crystal & method & remark & result \\
\hline
e + BiS → Bi+ + S- + e (ion-pair production, gas phase) & r²SCAN-D4//ωB97X-D3(BJ) & not checked against measurements; an atom's spin-orbit lowering may be too small & thermochemical threshold energy at 0 K 8.73 eV \\
uptake of Cl⁻ and H⁺ by [PtCl4(OH)2]²⁻ in water to form [PtCl5(OH)]²⁻ with loss of H2O & ωB97M-V/SMD//B3LYP-D4 with no outer waters and a literature proton hydration energy & not checked against measurements, and ωB97M-V/SMD's mean absolute error on binding constants is 8.1 log units & log10 of the equilibrium constant at 25 °C 11.4; standard Gibbs energy of reaction at 25 °C -65.3 kJ/mol \\